{"formula": "aqueous [AsCl2(OH)2]⁻", "case": "seesaw, singlet", "xc": "B3LYP-D4/C-PCM with no outer waters", "shortest bond length from As to Cl [Å]": 2.373, "longest bond length from As to Cl [Å]": 2.718, "bond length from As to hydroxide [Å]": 1.828}